Task: estimate the r2SCAN result for Ga substituting for Ti in Mg2TiO4 (P4122) (1 in 4).
Answer: lattice constant a 5.960 Å, lattice constant c 8.435 Å, mean distance from the doped site to its 6 nearest neighbours 1.995 Å and change in volume per atom 0.051 %